At the PBEsol level, amorphous solid Ni$_{36}$Al$_{24}$N$_{40}$ (melt-and-quench model, FM starting guess for the moments) (remark: some light atoms bonded to each other; its elements have begun to separate, so it may depend on the cell's size; not fully relaxed; a learned potential made the glass) shows a minimum Al–Al nearest-neighbour separation of 2.51 angstrom, a d$_{min}$(Al–Ni) of 2.34 angstrom, a d$_{min}$(Al–N) of 1.77 angstrom, a minimum Ni–Ni nearest-neighbour separation of 2.27 angstrom, a d$_{min}$(Ni–N) of 1.72 angstrom and a minimum N–N nearest-neighbour separation of 1.12 angstrom.